DFT results

Within r2SCAN+U, monoclinic UCs₂Br₅F (No. 8) is found to have a Cs 5p electron count per atom (filled states) of 6.0, a Cs 5p-band center vs. VBM (occupied states) of -7.57 eV, a U 6d electron count per atom (filled states) of 1.7, a U 6d-band center vs. VBM (occupied states) of -3.03 eV, a U 5f electron count per atom (filled states) of 2.8 and a U 5f-band center vs. VBM (occupied states) of -0.75 eV.

Within r2SCAN+U+rVV10, tetragonal FeCs₃Cl₅ (No. 140) is found to have an energy offset ΔE to the next same-spin valence band of 0.00 eV and a splitting between the highest spin-up and highest spin-down valence states of 0.88 eV.

Within DFT-r2SCAN, monoclinic CuBa₈Si₁₆ (No. 6) is found to have a d_NN(Cu–Si) of 2.22 Å, a closest Si–Si contact distance of 2.36 Å, a d_NN(Ba–Cu) of 3.09 Å and a d_NN(Ba–Si) of 3.32 Å.

Pd8CuZn2 (C2/m) was studied in DFT-r2SCAN, where its CIELAB lightness L* equals 83, its a* coordinate in CIELAB color space equals 0.00, its b* (CIELAB color) equals 5 and its C* (CIELAB color) equals 5.

The 119Sn Mössbauer spectrum of orthorhombic SnAg₃F₈ (No. 21) was studied in DFT-r2SCAN, where its tin isomer shift referenced to SnO₂ or CaSnO₃ equals -0.21 mm/s, its electric quadrupole splitting at the tin nucleus equals -0.44 mm/s, its Sn-site V_zz equals 4.67 ×10²¹ V/m² and its η_Q(Sn) equals 0.92.

Sr2RhPtIn4 (Amm2) was studied in DFT-r2SCAN, where its In 5p electron count per atom (filled states) equals 2.3 and its centroid of the occupied In 5p PDOS (E_F = 0) equals -2.62 eV.

monoclinic BiIr₂Zr₂As (No. 6) was studied in DFT-r2SCAN, where its VB1–VB2 splitting equals 0.00 eV.

hexagonal InPt₂Sb (No. 187) was studied in DFT-r2SCAN, where its reflectance at a wavelength of 450 nm equals 54 %, its reflectance at a wavelength of 550 nm equals 54 %, its reflectance at a wavelength of 633 nm equals 57 % and its reflectance at a wavelength of 650 nm equals 57 %.